First-principles data

Compound; Space group; System; Theory; Remark; Result
In5Sn; R32, rhombohedral; V_In^0 defect (next to 10 In and 2 Sn), +2% biaxial (0001) strain, 24-atom supercell, Sn-rich conditions; optB88-vdW; doubtful: it includes the strain energy of another functional's geometry; E_form 0.17 eV
FeS2Zr6; P-62m, hexagonal; -; r²SCAN; -; "crystallographic density D_x 6.734 g/cm³; mean nearest-neighbor separation 2.694 Å; unit-cell parameter a 7.356 Å; unit-cell edge length c 3.512 Å; mean separation ⟨d⟩ between sulfur and its 9 closest neighbors 2.816 Å"